Calculated properties

PtPd3Fe4 (space group I4/mmm), no spin by AM05 => D(E) averaged from about 0.4 eV below to about 0.4 eV above E_F 2.124 states/eV per atom
CoAgCuAl (space group Pmmm), on the lattice of PtAgCuAl by SCAN => D(E) averaged from about 0.2 eV below to about 0.2 eV above E_F 0.326 states/eV per atom, mean Fermi velocity ⟨v_F⟩ 7.492 10⁵ m/s, spin polarisation of the electronic states near the Fermi level -8.62 %, highest spin moment of any atom 1.827 μ_B
Ta8Ni3Pt (space group I4/m) by PBEsol => mean atomic volume 15.8 A^3/atom
MgZrCoIn (space group F-43m) by SevenNet-0 (machine-learned potential) => lowest optical-branch frequency at the BZ center (negative for an imaginary mode) 88.06 cm^-1
K2SCl4I2 (space group I4/mmm) by vdW-DF3-opt2 => computed minimum direct band gap 1.259 eV
AuLi8 (space group I4/mmm), on the lattice of AuAg8 by r²SCAN => avg. NN distance r_NN 2.742 angstrom, average distance from the Li site to its 12 nearest neighbors 2.923 angstrom
Hf2FeCo3 (space group P63/mmc) by r²SCAN => D(E) averaged from about 0.4 eV below to about 0.4 eV above E_F 0.921 states/eV per atom, spin polarisation of the electronic states near the Fermi level -31.05 %, highest spin moment of any atom 2.728 μ_B
Ni2AgCu2In (space group P-6m2) by SevenNet-l3i5 (machine-learned potential) (remark: without LO-TO splitting) => highest-frequency Γ mode without LO–TO splitting 223 cm^-1
C6H6Br2As2O (space group P-1) by r2SCAN+D3(BJ) => formation enthalpy -0.02 eV atom⁻¹
CsScMnI6 (space group P312), -3% biaxial strain in the (0001) plane by B1WC => computed bandgap 3.04 eV
ZnMg2S3 (space group P3m1) by HSE06 => computed bandgap 3.77 eV
Ti3Ir (space group P4/mmm) by HSE06 => lowest optical-branch frequency at the BZ center (negative for an imaginary mode) 154.2 cm^-1
Ag2CdSnSe4 (space group Ama2) by HSE06 => computed bandgap 0.00 eV
HfZrCuAgSn4 (space group Pmm2) by LDA (remark: doubtful: it includes the strain energy of another functional's geometry) => formation enthalpy -0.27 eV atom⁻¹
TiO2 (space group P63/mmc) by LDA+U => electron effective mass m* 1.12 mₑ [lab value: TiO2 (anatase, I41/amd): electron mass 1 m_e (smallest effective mass, slightly oxygen-deficient)]
COS (space group R3m), at 4.5 GPa by HSE06+D3 => (V − V_0)/V_0 -28.54 %
Nb8Te3 (space group R-3m) by r2SCAN+rVV10 => formation enthalpy 0.17 eV atom⁻¹
Pb7S2Se2Te3 (space group R-3m) by PBEsol => formation enthalpy -0.46 eV atom⁻¹
Bi2OTe2 (space group P4/nmm), at 2 GPa by HSE06+D3(BJ) => computed bandgap 0.93 eV
LaO3 (space group Cmcm) by PBEsol => formation enthalpy -2.24 eV atom⁻¹
Mg6Co2Ag (space group P-3m1) by MACE-MPA-0 (machine-learned potential) (remark: without LO-TO splitting) => highest-frequency Γ mode without LO–TO splitting 295 cm^-1
Hf3TiPt6 (space group Amm2) by WC => computed bandgap 0.00 eV
CrPd2Ag (space group P4/mmm), at 16 GPa by HSE06 => computed bandgap 0.00 eV
ErAgPb (space group P-62m) by PBEsol => a 7.403 angstrom, cell length c 4.575 angstrom, D_calc 11.07 g/cm³, avg. NN distance r_NN 2.976 angstrom
Ag8Al (space group I4/mmm) by HSE06 => formation enthalpy -0.02 eV atom⁻¹
La2PdZnP2O2 (space group P-4m2) by PBEsol+DMFT => maximum long-time d-shell magnetic moment in the paramagnetic phase 0.057 μ_B, highest instantaneous on-site magnetic moment of the d electrons 0.792 μ_B, effective mass enhancement 1.024
Fr2SnH6 (space group P-3m1) by r²SCAN => bulk elastic modulus 16 GPa
CsK2RhO2 (space group I4/mmm), +1% biaxial strain in the (001) plane by r²SCAN => computed bandgap 1.68 eV
Ti3Ru2Ga3 (space group P-62m) by SCAN => D(E) averaged from about 0.2 eV below to about 0.2 eV above E_F 0.648 states/eV per atom
PtRh3Al4 (space group Im-3m), on the lattice of PtNi3Al4 by MACE-MPA-0 (machine-learned potential) => G_VRH 103.8 GPa, Hill-averaged Young's modulus 278.1 GPa, elastic stiffness c11 380.9 GPa, elastic stiffness c12 244.4 GPa, elastic stiffness c44 137.4 GPa, Poisson's ratio (Hill) 0.340
BaGeAs2O8 (space group C2/m), -1.6% biaxial strain in the (001) plane by HSE12 => computed bandgap 5.68 eV
SrCa3Cu4 (space group P3m1), +2% uniaxial strain along [1-100], other dimensions held by HSE06 => D(E) averaged from about 0.2 eV below to about 0.2 eV above E_F 0.436 states/eV per atom